Calculated properties

HSE06+D3(BJ) run on Ta2Te3 (space group C2/m, monoclinic) (remark: doubtful: it includes the strain energy of another functional's geometry) finished: formation energy = -0.43 eV/atom
DFT-HSE06 run on Y6SbTe3S2 (space group C2/m, monoclinic), neutral interstitial yttrium (Y_i), 36-site supercell finished: density of states N(E) averaged over approximately EF ± 0.4 eV = 0.372 states/eV per atom
DFT-PBEsol run on Cs2TaBr6 (space group Fm-3m), (110) surface, 11.3 Å film finished: specific surface energy = 0.10 J m⁻²
DFT-HSE06 run on ZrVAg2Ga4 (space group P4mm, tetragonal) (remark: doubtful: the cells may be in different spin or electronic states, so their differences needn't come from the stated change) finished: density of states N(E) averaged over approximately EF ± 0.4 eV = 0.407 states/eV per atom
DFT-HSE06 run on MgAl2Se4 (space group I-4, tetragonal) finished: computed widest gap in the density of states around EF = 3.745 eV, computed E_LUMO − E_HOMO = 3.745 eV
HISS run on PtCu3 (space group Pm-3m), Zr substituting for Cu, 1 in 24 finished: density of states N(E) averaged over approximately EF ± 0.4 eV = 0.185 states/eV per atom
BEEF-vdW run on Ag2Pt3Cu3 (space group R-3m, rhombohedral) finished: formation energy = -0.02 eV/atom
DFT-r2SCAN run on Pt2Pd7 (space group P-62m), (10-10) surface, 13.1 Å film finished: avg. NN distance rNN = 2.658 Å, extent of the slab's atomic coordinates along the surface normal = 11.17 Å, minimum interatomic distance = 2.620 Å
SevenNet-0 (machine-learned potential) run on Ti2W10Al3Cu (space group Fmm2, orthorhombic) finished: enthalpy of mixing ΔH_mix from the P-4m2 end members TiW5Al2 and TiW5Cu2 = -29.52 meV per atom
r²SCAN+rVV10 run on (100)-oriented NaAgIn2Te4 surface (space group I-42m, tetragonal), thickness t = 6.4 Å finished: specific surface energy = 0.61 J m⁻²
DFT-HSE06 run on Ti2N (space group P-31m) finished: computed Eg = 0.00 eV
DFT-HSE06 run on Sn5Ge2Si9 (space group P1, triclinic), neutral tin vacancy (V_Sn) (site 5 of 5), 32-site supercell, all Δμ = 0 relative to the elemental phases (remark: doubtful: it includes the strain energy of another functional's geometry) finished: E_form = 1.40 eV
DFT-PBEsol run on (100)-oriented TiTaW4 surface (space group Cmmm, orthorhombic), thickness t = 8.9 Å finished: E_vac − EF = 4.78 eV
HSE12 run on TaNi3, (0001) surface slab, with a thickness of about 13 Å finished: computed Eg = 0.00 eV
DFT-PBEsol run on (11-20)-oriented Pt2NiAgAl6 surface (space group P3m1, trigonal), thickness t = 4.2 Å (remark: doubtful) finished: density of states N(E) averaged over approximately EF ± 0.2 eV = 0.487 states/eV per atom
DFT-PBEsol run on (10-10)-oriented PdNiSn2 surface (space group P-3m1, trigonal), thickness t = 3.5 Å (remark: doubtful) finished: E_vac − EF = 4.44 eV
DFT-r2SCAN run on (101)-oriented NbMoN surface (space group P4/nmm, tetragonal), thickness t = 11.4 Å finished: computed Eg = 0.00 eV
r²SCAN+D3(BJ) run on CaC2-type BaO2, scandium on the barium site (Sc_Ba), 5% Sc doping finished: cell spin magnetic moment = 1 μB, largest on-site spin moment = 0.679 μB
DFT-PBEsol run on Lu4PdAuCu2 (space group Pm, monoclinic) finished: computed Eg = 0.00 eV
DFT-HSE06 run on (100)-oriented Mo2Rh2Pt5 surface (space group C2/m, monoclinic), thickness t = 12.4 Å finished: density of states N(E) averaged over approximately EF ± 0.2 eV = 0.643 states/eV per atom
HSE06@PBE run on BiAlB2O6 (space group C2, monoclinic) finished: computed Eg = 5.55 eV
N12 run on Ti2BN (space group Cmcm), neutral N vacancy, 32-atom cell finished: density of states N(E) averaged over approximately EF ± 0.4 eV = 0.448 states/eV per atom
DFT-PBEsol run on La3Rh2In3 (space group C2/m) finished: lowest optical phonon frequency at Γ (imaginary shown as negative) = 44.38 cm^-1
vdW-DF3-opt1 run on BaPd2Ge (space group P63/mmc), (11-20) surface, 8.8 Å film (remark: doubtful) finished: density of states N(E) averaged over approximately EF ± 0.2 eV = 0.834 states/eV per atom
DFT-r2SCAN run on Fe3GaSn2 (space group P6/mmm), neutral Fe vacancy, 36-atom cell, from the pure elements finished: E_form = 1.24 eV
DFT-PBEsol run on LaCuO3 (space group P2_1/c, monoclinic), neutral lanthanum vacancy (V_La), 40-site supercell finished: cell spin magnetic moment = 3 μB, largest on-site spin moment = 0.423 μB
DFT-r2SCAN run on Cu2GeSSe2 (space group Cm, monoclinic) finished: a = 6.683 Å, b lattice parameter = 11.57 Å, c-axis lattice parameter = 3.914 Å, density = 5.275 g cm⁻³, avg. NN distance rNN = 2.316 Å, mean Se–neighbor distance (4 nearest neighbors) = 2.390 Å
DFT-PBEsol run on CePd2Ge2 (space group I4/mmm, tetragonal), neutral germanium vacancy (V_Ge), 25-site supercell, all Δμ = 0 relative to the elemental phases finished: E_form = 2.25 eV
DFT-PBEsol run on Sc9Hf6AsN11 (space group Cm, monoclinic) finished: density of states N(E) averaged over approximately EF ± 0.4 eV = 0.332 states/eV per atom
DFT-PBEsol run on (11-20)-oriented VW3CN3 surface (space group P3m1, trigonal), thickness t = 7.1 Å finished: computed Eg = 0.00 eV
DFT-PBEsol run on WRh5 (space group P-62m) (remark: without LO-TO splitting) finished: top zone-centre optical mode = 254 cm^-1
TASK run on MgLa2GeO6 (space group R-3), Au substituting for Mg, 1 in 7 finished: cell spin magnetic moment = 0.998 μB, largest on-site spin moment = 0.508 μB